Simulation summary

1. HfO2 [Pca21, #29], C on the O site paired with C on the O site, charge -1, spin 1/2, on the O site with 4 Hf at a mean 2.18 Å and the O site with 4 Hf at a mean 2.18 Å, about C1 symmetry, nucleus: Hf with 6 O at 2.05 to 2.27 Å and 1 C at 2.33 Å, 3.56 Å from the atom with the most spin: PBEsol on HSE06 geometries (remark: the electron may be partly the host's own) net spin on the atom (in its Voronoi cell) 0.053 electrons
2. 4H-SiC [P63mc], interstitial Mo, 4H polytype, charge +2, spin 1, about Cs symmetry, nucleus: Si with 4 C at 1.76 to 2.04 Å and 1 Mo at 2.24 Å, 2.24 Å from the atom with the most spin, mean of 2 alike: HSE (remark: the ground state is unsure) net spin on the atom (in its Voronoi cell) 0.045 electrons, net s spin on the atom (in its PAW sphere) -0.003 electrons, net p spin on the atom (in its PAW sphere) 0.002 electrons, net d spin on the atom (in its PAW sphere) 0.020 electrons
3. HfZrO4 [Pc], N on O's site next to Si on Hf's site, polar orthorhombic phase, Hf and Zr in alternate (001) planes, charge +2, spin 1/2, on the O site with 2 Hf and 2 Zr at a mean 2.19 Å, about C1 symmetry, nucleus: Hf with 7 O at 2.09 to 2.24 Å, 3.5 Å from the atom with the most spin: DD-PBE0 on HSE06 geometries net spin on the atom (in its Voronoi cell) 0.002 electrons